* CH2C(C)CC adsorbed on Al/Ru-terminated RuAl(110): rev-vdW-DF2 shortest bond from adsorbate C to surface Ru 1.89 Å, shortest bond from adsorbate C to surface Al 2.12 Å, longest C-C bond length within the adsorbate 1.48 Å, C-H bond length within the adsorbate 1.09 Å